Calculated properties

crystal	system	method	remark	VBM depth below vacuum [eV]
ordered Sb2Se0.5Te2.5	two-dimensional crystal	RPBE	-	4.7
BiInSe3	two-dimensional crystal	GGA-PBE	doubtful	6.1
ordered GaSe0.5S0.5	two-dimensional crystal	HSE06@PBE	doubtful	6.7
InSSbTe2	two-dimensional crystal	GGA-PBE	doubtful	6.2
MoSSe	two-dimensional crystal	GGA-PBEsol	doubtful	6.0
diarsenic trisulfide	two-dimensional crystal	GGA-PBEsol	-	5.8
Mg2PbBr6	sheet	PW91	-	6.9
Sb2O2ClBr	sheet	LDA	-	7.2